Simulation summary

atomic N adsorbed on TiN(111), with a full layer of NH in the places of the next N, 1.08 adsorbates per nm² / RPA@PBEsol//r2SCAN+rVV10 (remark: not checked against measurements; an idealized termination; a bond of the surface opens) / Ead (negative values indicate attraction to the surface): -3.06 eV
clean Si(100)-p(2×2) with buckled dimers, band of the antisymmetric C-H stretch of CH3 bonded to N (the lower in wavenumber of 2 such; one mode per cell) at the reacting site after the step Hf(NEtMe)4 → Hf(NEtMe)3* + NEtMe*, in-plane cell area of 1.2 nm² / rev-vdW-DF2 (remark: the product may have lower forms) / mean length of the bonds involved in the stretch: 1.110 Å
substitutional Ru on one Si site 1.5 Å below the Si-terminated IrSi(011) surface, shortest axis b, longest axis c / BEEF-vdW on rescaled rev-vdW-DF2 geometries (remark: the same calculation in rev-vdW-DF2 missed its lab check on pure metals; a whole plane shifted sideways, so it may depend on the slab's size; reference state: a whole plane shifted sideways, so it may depend on the slab's size) / segregation energy relative to the equivalent site 4.5 Å below the surface (negative if this site is favored): -0.41 eV
HfO2 (Pca21), In on Hf's site / DD-RSH-CAM (remark: this charge state isn't settled) / r_min(In–O), charge state q = +1: 2.03 Å / In off-site displacement, q = +1: 0.29 Å / r_min(In–O), charge state q = -1: 2.08 Å / In off-site displacement, q = -1: 0.05 Å / r_min(In–O), charge state q = -3: 2.14 Å / In off-site displacement, q = -3: 0.20 Å
clean Ru(0001), HfCl4 adsorbed on a full inhibitor layer of pentanenitrile (bound by BuCN → C5H8N* + ½ H2; 2.5 per nm²), 1.57 nm² supercell, gas pressure 10 Pa / transition-state theory on optB88-vdW//r2SCAN+rVV10 (remark: not checked against measurements; the inhibitors move aside, over an unknown barrier; with estimated vibrations) / log10(equilibrium coverage) of the molecularly adsorbed species at 250 °C, as a fraction of sites and with reactions neglected: 0.0
SiH(NMe2)3 adsorbed on amorphous Al2O3 with 7.2 OH per nm², coverage 0.90 per nm², intact / HSE06-D3//r2SCAN+rVV10 (remark: not checked against measurements; one small patch, and a learned potential made the glass; the surface is metastable, as it has a lower form) / Ead (negative values indicate attraction to the surface): -1.42 eV
the gas-phase ion-pair formation e⁻ + ZrF2Cl2 → ZrF2Cl⁺ + Cl⁻ + e⁻ / r2SCAN-D4//ωB97X-D3(BJ) (remark: not checked against measurements) / thermochemical reaction threshold ΔE(0 K): 9.33 eV
Al7BN8 (Cm), interstitial As, an ordered alloy / HSE / r_min(As–B), charge state q = -3: 1.92 Å
interstitial F in amorphous In-Ga-O with an In/Ga atomic ratio of 1/1, fluoride site in the -1 state, F bound to 3 In (2.17, 2.24, 2.33 Å), EF at the CB edge, vs. ½F2 / HSE (remark: a learned potential made the glass; not checked against measurements; one site in one model) / formation energy in charge state -1: -2.77 eV
a-In–Ga–Zn–O with cation ratio In:Ga:Zn = 5:1:3, O atom (neighbours In at 2.03 Å (which has 5 O), In at 2.17 Å (5 O), In at 2.36 Å (7 O), In at 2.38 Å (5 O); 1.8 Å from the defect) at an O vacancy holding one H (charge -1; as H on metal; the missing O was bonded to 3 In and 1 Zn; nearest metals In at 1.7 Å, Zn at 2.1 Å, In at 2.5 Å, In at 2.6 Å and In at 3.4 Å) / r²SCAN (remark: such values missed their lab check; a learned potential made the glass; it may ionize in a larger cell; metals trap two of the electrons, and in HSE06 such forms are almost never as stable as charge +1) / ¹⁷O QCC (C_Q): 2.26 MHz / quadrupole asymmetry parameter η: 0.63
β-Ga2O3 (C2/m), C on O's site next to Mg on Ga's site, in its lowest form at each charge / HSE (remark: the pair may not be bound; the supercell may bias an open shell's anisotropy; its two charges lie on unlike sites or axes; a charge isn't stable at this strain; not checked against measurements) / defect level E(-1/-2) − Ev, (001) biaxial strain of -2%: 3.615 eV
Cu (Fm-3m, cubic), foreign Ag atom on the (100) crystal face, Ag embedded in the topmost layer midway between steps, replacing one Cu, Ag–Ag spacing 7.6 Å parallel to the steps, which run along [011] between 11.4 Å terraces on non-reconstructed vicinal (9 -1 1) / GGA-PBEsol (remark: converged only to about 0.04 eV) / WF shift vs. the pristine surface: -0.01 eV
the reaction H2O2* → 2 OH* on Rh(111) precovered with 6.0 CH3C per nm², 1.01 nm² cell / harmonic transition-state theory on optB88-vdW//rev-vdW-DF2 (remark: the same calculation in rev-vdW-DF2 missed its lab check on clean surfaces' barriers; any barrier to entering the layer is left out) / log10 of the reactive sticking coefficient at 300 °C, neglecting site blocking by the layer: 0.0
4H-SiC (P6_3mc, hexagonal), Cl-O pair (Cl_C–O_i), ground-state configuration in each charge state / HSE (remark: not checked against measurements) / lowest principal elastic dipole moment at charge +1 and EF = Ev (positive sign: defect expands the lattice): 18.6 eV / P2 (principal elastic dipole components ordered P1 ≤ P2 ≤ P3, positive = expansive), q = +1, EF = E_VBM: 26.2 eV / most positive principal value of the elastic dipole tensor for charge state +1, Fermi level pinned at the VBM (positive for an expansive defect): 34.7 eV
substitutional W on an Ga site with added H near the amorphous Al2O3/amorphous InGa3Zn2O8 interface, 6.3 Å into the a-InGa3Zn2O8 from interface 1 / r²SCAN (remark: one site in one model; shallow levels aren't counted; includes a wider rearrangement of the stack) / most stable charge state over the full EF range of the a-InGa3Zn2O8 bandgap: 4 e
methyl-functionalized amorphous SiO2 representing SiOCH (Si-CH3 density 2.8 nm⁻², OH density 1.4 nm⁻²) after the surface reaction O-H* + MoOF4 → O-MoOF3* + HF, reaction MoOF3* + H2 → MoHF3(OH)*, A = 1.45 nm² per cell / optB88-vdW//r2SCAN+rVV10 (remark: not checked against measurements; one patch of a glass that a learned potential made; the adsorbed and transition states count from slightly different forms of the surface; the reference surface relaxed to a lower form; the slab may have a lower form) / activation barrier from the adsorbed state: 2.19 eV